[optB88-vdW] Al2 Hf2 Pt1 (P4/mbm): mean density of states in a window of roughly ±0.4 eV centred on E_F = 0.411 states/eV per atom
[MGGAC] (100) Ca2 Mg1 Pt2 surface (Immm), t_film = 8.6 Å (remark: doubtful): mean density of states in a window of roughly ±0.2 eV centred on E_F = 0.427 states/eV per atom
[PET-OMat-S (machine-learned potential)] Ag12Al5Ga (P-62m): bulk modulus B = 89 GPa
[DFT (PBEsol)] Rh2 Sr1 Zn2 (I4/mmm): bulk modulus B = 101 GPa
[DFT (PBEsol)] Ag6P2Te7S (Pm): enthalpy of formation = 0.06 eV per atom
[r2SCAN+rVV10] Cd2 F5 K1 (Immm), H_i (q = 0), 32-site supercell, all Δμ = 0 relative to the elemental phases: E_form = 1.56 eV
[MEAM (force field)] MnFe7 (Cmmm), (010) surface, 9.8 Å film: E_surf = 2.25 J/m2
[rMS-RPBEl] Y2RhPd (P4/mmm), neutral Pd vacancy, 32-atom cell: mean density of states in a window of roughly ±0.4 eV centred on E_F = 0.571 states/eV per atom
[DFT (LDA)] (100) tetragonal silver tantalate surface, t_film = 5.5 Å: conduction band minimum below the vacuum level = 4.18 eV
[DFT (r2SCAN)] Be1 Se1 Te2 Zn2 (P3m1): effective mass of electrons = 0.16 m₀
[GAM] Cd1 Hg1 Se4 Zn2 (Pm): bulk modulus B = 40 GPa
[DFT (PBEsol)] Pd3 Ta2 (I4/mmm): mean atomic volume = 15.6 Å^3/atom
[DFT (r2SCAN)] VGaO2, (11-20) film, about 8 Å thick (on the ordered crystal's own axes), with Al for the outermost Ga: mean density of states in a window of roughly ±0.2 eV centred on E_F = 0.200 states/eV per atom
[HSE06+D3(BJ)] WSnS2Se2 (P-6m2), In substituting for Sn, 1 in 4: substitutional energy = -0.32 eV
[DFT (PBEsol)] Cu3Au-type MnPt3, Li_Mn, 1-in-8 replacement: substitutional energy = -0.34 eV
[TM] Te4 V1 Zr1 (P2/m) (remark: doubtful): mean density of states in a window of roughly ±0.2 eV centred on E_F = 0.463 states/eV per atom